Calculated properties

## MgNi4Sn6 (space group #121)
r2SCAN results
wavelength (dip in reflectance): 480 nm
reflectance (dip in reflectance): 51 %